Formula, Symmetry, System, Functional, Combined contribution of all carbon atoms to the net spin magnetisation [electrons], Combined contribution of all chlorine atoms to the net spin magnetisation [electrons], Combined contribution of all fluorine atoms to the net spin magnetisation [electrons], Combined contribution of all silicon atoms to the net spin magnetisation [electrons]
4H-SiC, P63mc, "Cl on C's site next to interstitial F, 4H polytype, charge -1, spin 1/2, on the hexagonal site of C, about C1 symmetry", PBEsol on HSE06 geometries, 0.32, 0.02, 0.00, 0.65